According to HSE, a vacancy of O next to interstitial H in monoclinic HfO2 in P21/c (on the O site with 3 Hf neighbours at a mean 2.08 Å, net spin 1 μB at charge +2 and 0 μB at charge +1, in a metastable form at charge +2) (remark: one charge is never the lowest (negative U); the pair isn't bound at some charges; such values missed their lab check) has a relaxation energy (charge +2, from the geometry of charge +1) of 0.49 eV, a Huang Rhys factor (charge +2, from the geometry of charge +1) of 12, an effective phonon energy (charge +2, along the +2/+1 configuration coordinate) of 24 meV, a relaxation energy (charge +1, from the geometry of charge +2) of 1.19 eV, a Huang Rhys factor (charge +1, from the geometry of charge +2) of 35 and an effective phonon energy (charge +1, along the +2/+1 configuration coordinate) of 29 meV.

At the DD-r2SCAN level, a substitutional tungsten impurity at the aluminum site (WAl) in AlN (μ_tot(q = 0) = 3 μB, μ_tot(q = -1) = 4 μB) (remark: the spin is unsure; such values missed their lab check) shows a relaxation energy (charge 0, from the geometry of charge -1) of 0.99 eV, a Huang Rhys factor (charge 0, from the geometry of charge -1) of 29, an effective phonon energy (charge 0, along the 0/-1 configuration coordinate) of 29 meV, a relaxation energy (charge -1, from the geometry of charge 0) of 0.75 eV, a Huang Rhys factor (charge -1, from the geometry of charge 0) of 23 and an effective phonon energy (charge -1, along the 0/-1 configuration coordinate) of 25 meV.